HSE06 run on Zr3NbO (Pm-3m) finished: density of states within about 0.4 eV of the Fermi level = 0.540 states/eV per atom
LDA run on Sn5Ge2Si5 (P3m1, No. 156) finished: density of states within about 0.4 eV of the Fermi level = 0.091 states/eV per atom